When lithium tetrahydroberyllate in P21/c is calculated with a fit to the RPA's screening (on r2SCAN's bands), the screening parameter μ is 1.16 Å⁻¹. When indium sulfide bromide in Pmn21 is calculated with a fit to the RPA's screening (on r2SCAN's bands), the screening parameter μ is 1.17 Å⁻¹. When orthorhombic strontium fluoride is calculated with a fit to the RPA's screening (on r2SCAN's bands), the screening parameter μ is 1.48 Å⁻¹. When CsAlSiS4 in I-4 is calculated with a fit to the RPA's screening (on r2SCAN's bands), the screening parameter μ is 1.20 Å⁻¹. When calcium titanate in R-3 is calculated with a fit to the RPA's screening (on r2SCAN's bands), the screening parameter μ is 1.44 Å⁻¹. We ran a fit to the RPA's screening (on r2SCAN's bands) on tin(II) bromide in Pnma and found that its screening parameter μ is 1.17 Å⁻¹. When Ba2HgP2 in Cmc21 is calculated with a fit to the RPA's screening (on r2SCAN's bands), the screening parameter μ is 1.19 Å⁻¹. When zinc blende ZnS in F-43m is calculated with a fit to the RPA's screening (on r2SCAN's bands), the screening parameter μ is 1.28 Å⁻¹. When K3HgCl3 in Pm-3m is calculated with a fit to the RPA's screening (on r2SCAN's bands), the screening parameter μ is 1.17 Å⁻¹. When CsAgH2 in I-42d is calculated with a fit to the RPA's screening (on r2SCAN's bands), the screening parameter μ is 1.19 Å⁻¹. When Tl2Hg2Se3S in P1 is calculated with a fit to the RPA's screening (on r2SCAN's bands), the screening parameter μ is 1.17 Å⁻¹. We ran a fit to the RPA's screening (on r2SCAN's bands) on orthorhombic cesium lead bromide in Pnma and found that its screening parameter μ is 1.10 Å⁻¹. We ran a fit to the RPA's screening (on r2SCAN's bands) on Cs2MgHgF6 in Fm-3m and found that its screening parameter μ is 1.39 Å⁻¹. When Rb3SbBrCl5 in P1 is calculated with a fit to the RPA's screening (on r2SCAN's bands), the screening parameter μ is 1.18 Å⁻¹. We ran a fit to the RPA's screening (on r2SCAN's bands) on SnP2Se6 in R3 and found that its screening parameter μ is 1.20 Å⁻¹. When K3SeS2 in P31m is calculated with a fit to the RPA's screening (on r2SCAN's bands), the screening parameter μ is 1.19 Å⁻¹.